DFT results

r2SCAN with HSE06's shift run on amorphous Zr25.2Sc7.7Al2.1O65 (remark: a learned potential made the glass) finished: computed optical gap E_opt from Tauc extrapolation = 5.04 eV, index of refraction at 633 nm = 2.178
r2SCAN with HSE06's shift run on amorphous Sn20.5Al8Si6.2O65.3 (remark: a learned potential made the glass) finished: computed optical gap E_opt from Tauc extrapolation = 3.07 eV, index of refraction at 633 nm = 1.862
r2SCAN with HSE06's shift run on amorphous Hf20.8Sc8.2Al6.8O64.2 (remark: a learned potential made the glass) finished: computed optical gap E_opt from Tauc extrapolation = 5.52 eV, index of refraction at 633 nm = 2.024
r2SCAN with HSE06's shift run on amorphous Y26.6Zr13.7O44.8N14.9 (remark: a learned potential made the glass) finished: computed optical gap E_opt from Tauc extrapolation = 3.65 eV, index of refraction at 633 nm = 2.222
r2SCAN with HSE06's shift run on amorphous germanium-arsenic-selenium (29 at.% Ge, 30 at.% As and 41 at.% Se) (remark: a learned potential made the glass; this method failed a lab check: Tauc gap, between like materials) finished: computed optical gap E_opt from Tauc extrapolation = 1.19 eV
r2SCAN with HSE06's shift run on amorphous Hf24Y13.5O51.3N11.3 (remark: a learned potential made the glass) finished: computed optical gap E_opt from Tauc extrapolation = 3.96 eV, index of refraction at 633 nm = 2.174
r2SCAN with HSE06's shift run on amorphous Sb42Se58 (remark: a learned potential made the glass; this method failed a lab check: Tauc gap, between like materials) finished: computed optical gap E_opt from Tauc extrapolation = 1.30 eV
r2SCAN with HSE06's shift run on amorphous tin-germanium-tellurium (12 at.% Sn, 25 at.% Ge and 63 at.% Te) (remark: a learned potential made the glass; this method failed a lab check: Tauc gap, between like materials) finished: computed optical gap E_opt from Tauc extrapolation = 0.278 eV
r2SCAN with HSE06's shift run on amorphous Ti13.2Zr11.6Ta7.4O67.9 (remark: a learned potential made the glass) finished: computed optical gap E_opt from Tauc extrapolation = 4.26 eV, index of refraction at 633 nm = 2.250
r2SCAN with HSE06's shift run on amorphous Ge17.5Ti7.3Zr6.3Nb2O67 (remark: a learned potential made the glass) finished: computed optical gap E_opt from Tauc extrapolation = 4.58 eV, index of refraction at 633 nm = 1.942
r2SCAN with HSE06's shift run on amorphous Si14.5Zr8.5Al6.4La6O64.6 (remark: a learned potential made the glass) finished: computed optical gap E_opt from Tauc extrapolation = 5.70 eV, index of refraction at 633 nm = 1.780
r2SCAN with HSE06's shift run on amorphous Zn21.2Sn9.1W7.6O62.1 (remark: a learned potential made the glass) finished: computed optical gap E_opt from Tauc extrapolation = 3.52 eV, index of refraction at 633 nm = 2.000